{"formula": "Li₄NiZn₃", "sg": "P4/mmm, #123", "case": "in the Mg₄NiZn₃ lattice", "xc": "PBEsol", "density of states within about 0.2 eV of the Fermi level [states/eV per atom]": 0.449}